compound	case	method	remark	shortest bond between an Ru atom of the adsorbate and an Ru atom of the surface [angstrom]	minimum bond length from adsorbed-species carbon to surface ruthenium [angstrom]	minimum bond length from adsorbed-species hydrogen to surface ruthenium [angstrom]	largest Ru-C bond length inside the adsorbate [angstrom]	longest carbon-carbon bond length in the adsorbate [angstrom]	d(C–H) in the adsorbate [angstrom]
Ru(dmpd)2 adsorbed on Ru(10-15) precovered with 11.8 H per nm²	1.69 nm² cell, dmpd: 2,4-dimethylpentadienyl	rev-vdW-DF2	an adsorbed state may be short-lived	2.78	2.14	1.91	2.28	1.52	1.23